Simulation summary

With a collision-limit estimate on ωB97M(2)//PBE0-D3(BJ), we obtain for the gas-phase reaction AlMe3(NCMe) → AlMe3 + MeCN (NCMe: acetonitrile) (remark: not checked against measurements) an upper limit of log10 k∞ (k∞ in s⁻¹) at 200 °C of 10.0, an upper limit of log10 k∞ (k∞ in s⁻¹) at 300 °C of 11.3 and an upper limit of log10 k∞ (k∞ in s⁻¹) at 400 °C of 12.2. Calculations on the gas-phase reaction [Cu(OMe)]2 → 2 Cu(OMe) with a collision-limit estimate on r²SCAN-D4//PBE0-D3(BJ) (remark: not checked against measurements) yield an upper limit of log10 k∞ (k∞ in s⁻¹) at 200 °C of -6.7, an upper limit of log10 k∞ (k∞ in s⁻¹) at 300 °C of -2.5 and an upper limit of log10 k∞ (k∞ in s⁻¹) at 400 °C of 0.6. With a collision-limit estimate on CCSD(T)//PBE0-D3(BJ), we obtain for the gas-phase reaction Se(NCO)2 → Se(NCO) + NCO (remark: not checked against measurements) an upper limit of log10 k∞ (k∞ in s⁻¹) at 200 °C of -9.4, an upper limit of log10 k∞ (k∞ in s⁻¹) at 300 °C of -4.6 and an upper limit of log10 k∞ (k∞ in s⁻¹) at 400 °C of -1.2. Calculations on the gas-phase reaction SiMe3(SiH3) → SiMe3 + SiH3 with a collision-limit estimate on ωB97M(2)//PBE0-D3(BJ) (remark: not checked against measurements) yield an upper limit of log10 k∞ (k∞ in s⁻¹) at 200 °C of -17.9, an upper limit of log10 k∞ (k∞ in s⁻¹) at 300 °C of -11.6 and an upper limit of log10 k∞ (k∞ in s⁻¹) at 400 °C of -7.2. Calculations on the gas-phase reaction WBr4 → WBr3 + Br with a collision-limit estimate on PBE0-D3(BJ) (remark: not checked against measurements) yield an upper limit of log10 k∞ (k∞ in s⁻¹) at 200 °C of -17.4, an upper limit of log10 k∞ (k∞ in s⁻¹) at 300 °C of -11.3 and an upper limit of log10 k∞ (k∞ in s⁻¹) at 400 °C of -7.1. With a collision-limit estimate on CCSD(T)//PBE0-D3(BJ), we obtain for the gas-phase reaction Pb(NH2)4 → Pb(NH2)3 + NH2 (remark: not checked against measurements) an upper limit of log10 k∞ (k∞ in s⁻¹) at 200 °C of -4.4, an upper limit of log10 k∞ (k∞ in s⁻¹) at 300 °C of -0.4 and an upper limit of log10 k∞ (k∞ in s⁻¹) at 400 °C of 2.4. With a collision-limit estimate on ωB97M(2)//PBE0-D3(BJ), we obtain for the gas-phase reaction V(NtBu)(OMe)3 → V(NtBu)(OMe)2 + OMe (remark: not checked against measurements) an upper limit of log10 k∞ (k∞ in s⁻¹) at 200 °C of -22.5, an upper limit of log10 k∞ (k∞ in s⁻¹) at 300 °C of -15.2 and an upper limit of log10 k∞ (k∞ in s⁻¹) at 400 °C of -10.1. Calculations on the gas-phase reaction Sr(NEtMe)2 → Sr(NEtMe) + NEtMe with a collision-limit estimate on ωB97M(2)//PBE0-D3(BJ) (remark: not checked against measurements) yield an upper limit of log10 k∞ (k∞ in s⁻¹) at 200 °C of -7.8, an upper limit of log10 k∞ (k∞ in s⁻¹) at 300 °C of -3.0 and an upper limit of log10 k∞ (k∞ in s⁻¹) at 400 °C of 0.4. With a collision-limit estimate on ωB97M(2)//PBE0-D3(BJ), we obtain for the gas-phase reaction Sn(iPr-fmd)2 → Sn(iPr-fmd) + iPr-fmd (iPr-fmd: N,N'-diisopropylformamidinato) (remark: not checked against measurements) an upper limit of log10 k∞ (k∞ in s⁻¹) at 200 °C of -13.5, an upper limit of log10 k∞ (k∞ in s⁻¹) at 300 °C of -7.4 and an upper limit of log10 k∞ (k∞ in s⁻¹) at 400 °C of -3.1. With a collision-limit estimate on ωB97M-V//PBE0-D3(BJ), we obtain for the gas-phase reaction In(nacnac) → In + nacnac (nacnac: N,N'-dimethyl-2,4-pentanediiminato) (remark: not checked against measurements; spin-orbit coupling is treated only roughly) an upper limit of log10 k∞ (k∞ in s⁻¹) at 200 °C of -17.8, an upper limit of log10 k∞ (k∞ in s⁻¹) at 300 °C of -11.6 and an upper limit of log10 k∞ (k∞ in s⁻¹) at 400 °C of -7.3. With a collision-limit estimate on ωB97M-V//PBE0-D3(BJ), we obtain for the gas-phase reaction SnH(NMe2)3 → SnH(NMe2)2 + NMe2 (remark: not checked against measurements) an upper limit of log10 k∞ (k∞ in s⁻¹) at 200 °C of -6.9, an upper limit of log10 k∞ (k∞ in s⁻¹) at 300 °C of -2.1 and an upper limit of log10 k∞ (k∞ in s⁻¹) at 400 °C of 1.2. Calculations on the gas-phase reaction In(NMe2)(OH)2 → In(OH)2 + NMe2 with a collision-limit estimate on ωB97M(2)//PBE0-D3(BJ) (remark: not checked against measurements) yield an upper limit of log10 k∞ (k∞ in s⁻¹) at 200 °C of -6.4, an upper limit of log10 k∞ (k∞ in s⁻¹) at 300 °C of -1.9 and an upper limit of log10 k∞ (k∞ in s⁻¹) at 400 °C of 1.2.